Task: estimate the LDA result for W2Fe3Si (space group P63/mmc) (spins parallel).
Answer: max. atomic spin moment m$_{s}$ 1.195 μB

Q: What does revTPSS give for SiH$_{3}$Cl (space group #36) (remark: doubtful)?
A: The hole conductivity effective mass (directional harmonic mean) is 1.894 m0.

Q: What does HSEsol give for LiN3 (space group R-3m) (+1.12% shear strain between [0001] and [1-100])?
A: The calculated energy band gap is 4.76 eV.

Task: estimate the LDA result for KNiO6I (space group P312) (-1.2% uniaxial strain along [0001]).
Answer: calculated min. direct gap 1.305 eV

Task: estimate the BEEF-vdW result for CaCe$_{2}$O$_{4}$ (space group #227).
Answer: max. atomic spin moment m$_{s}$ 0.971 μB

Task: estimate the r²SCAN+D3(BJ) result for He (space group #225) (at 4 GPa).
Answer: Voigt-Reuss-Hill Poisson ratio ν$_{VRH}$ 0.302

Q: What does HSE06 give for Ga$_{4}$B$_{3}$As$_{7}$ (space group #146)?
A: The calculated min. direct gap is 2.594 eV.

Task: estimate the LDA result for TiIrCoAl (space group F-43m).
Answer: formation enthalpy -0.81 eV atom⁻¹

Task: estimate the r2SCAN result for RuSi$_{3}$O$_{8}$ (space group #71).
Answer: max. atomic spin moment m$_{s}$ 1.470 μB

Task: estimate the r2SCAN result for Au$_{2}$ZnSiS$_{2}$Te$_{2}$ (space group #5).
Answer: volume per atom 24.7 Å^3/atom

Task: estimate the LDA result for Hf$_{5}$Fe$_{4}$Al (space group #123).
Answer: formation enthalpy -0.38 eV atom⁻¹

Task: estimate the PET-OMat-S (machine-learned potential) result for Ba$_{3}$Pd$_{2}$Cd$_{2}$ (space group #71).
Answer: modulus of rigidity (Hill average) 11.39 GPa, Young's modulus E in the Hill approximation 29.96 GPa, Voigt-Reuss-Hill Poisson ratio ν$_{VRH}$ 0.315, aggregate compressional wave velocity V$_{P}$ 2.655 km/s, v$_{t}$ (polycrystal) 1.379 km/s and Debye temperature from elastic wave velocities 142.3 K

Task: estimate the PET-MAD-S 1.6 (machine-learned potential) result for Cu3Ta13 (space group Amm2).
Answer: modulus of rigidity (Hill average) 49.53 GPa, Young's modulus E in the Hill approximation 135.3 GPa, Voigt-Reuss-Hill Poisson ratio ν$_{VRH}$ 0.366, aggregate compressional wave velocity V$_{P}$ 3.878 km/s, v$_{t}$ (polycrystal) 1.782 km/s and Debye temperature from elastic wave velocities 232.9 K

Task: estimate the r2SCAN result for HgFeRh$_{4}$Al$_{2}$ (space group #123).
Answer: magnetic moment 0.57 μB per atom

Task: estimate the SevenNet-0 (machine-learned potential) result for Ru$_{3}$AlCo$_{3}$ (space group #160) (-1.2% uniaxial strain along [0001]) (remark: not the ground state).
Answer: elastic strain energy 1.354 meV per atom and σ (uniaxial, tension positive) -2.799 GPa

Q: What does LDA give for Cs$_{2}$TcF$_{6}$ (space group #164)?
A: The DOS within ~0.2 eV of E$_{F}$ is 1.778 states/eV per atom.